DFT results

r²SCAN predicts that monoclinic Cu2ZrTeSe2 (space group C2/m) has an electron density of states mass of 0.81 m_e, an effective density of conduction states at 300 K of 1.8e+19 per cm³, a distance to the next conduction band of 0.52 eV, a hole mass of 0.47 m_e, a hole density of states mass of 0.63 m_e and an effective density of valence states at 300 K of 1.2e+19 per cm³.
r2SCAN+rVV10 shifted to the HSE06 gap predicts that hexagonal KAgSe (space group P63/mmc) has a refractive index at long wavelengths of 2.48, an electronic permittivity of 6.13, a refractive index at 589 nm of 2.57, a birefringence at long wavelengths of 0.602, a birefringence at 589 nm of 0.612 and an onset of direct absorption at 1 per μm of 1.14 eV.
r2SCAN + SOC gives tetragonal Li2GeMoN4 (space group I-4) a valence spin splitting of 37 meV and a conduction spin splitting of 0.00 meV.
r²SCAN predicts that orthorhombic IrAlSi (space group Amm2) has a mean interband ε2 from 800 to 2500 nm of 16.
r²SCAN gives tetragonal MnPd9Sn2 (space group P4/mmm) a mean Bader basin volume (Mn) of 11.1 Å³, a mean Bader basin volume (Pd) of 16.2 Å³ and a mean Bader basin volume (Sn) of 15.4 Å³.
r2SCAN+rVV10 gives monoclinic Ba4As2ICl (space group P2/m) a formation energy of -1.88 eV per atom.
r2SCAN+U gives triclinic MgCoSn2V3(PO4)6 (space group P1) a formation energy of -2.39 eV per atom.
r²SCAN gives tetragonal Sc4MgIn5 (space group P4/mmm) a states at the Fermi level of 0.60 per eV per atom.
r2SCAN+rVV10 gives monoclinic BiMgSe2I (space group C2/m) an electron density of states mass of 0.81 m_e, an effective density of conduction states at 300 K of 1.8e+19 per cm³, a distance to the next conduction band of 0.42 eV, a hole mass of 0.94 m_e, a hole density of states mass of 3.4 m_e and an effective density of valence states at 300 K of 1.6e+20 per cm³.
r²SCAN predicts that tetragonal Zr2Ni2In (space group P4/mbm) has a states at the Fermi level of 0.56 per eV per atom.
r2SCAN+U gives orthorhombic Sr2YMnO5 (space group Cmc21) an electron density of states mass of 3.2 m_e, an effective density of conduction states at 300 K of 1.4e+20 per cm³, a distance to the next conduction band of its spin of 0.09 eV, a hole mass of 5.0 m_e, a hole density of states mass of 10 m_e and an effective density of valence states at 300 K of 8.2e+20 per cm³.
r2SCAN+U predicts that triclinic K2CoCr4O14·2H2O (space group P-1) has a Curie temperature of 0.12 K, a mean field temperature of 0.17 K, a Curie Weiss temperature of 0.17 K, a magnon bandwidth of 0.058 meV, a spin wave stiffness of 0.22 meV Å² and an exchange stiffness of 0.00 pJ/m.